crystal	space group	case	functional	remark	mh* (harmonic average over directions) [m_e]
Cu2InGaO4	P-3m1	+2% uniaxial strain along [0001], other dimensions held	PBE	doubtful: the gap is so narrow that the bands may be inverted	2.396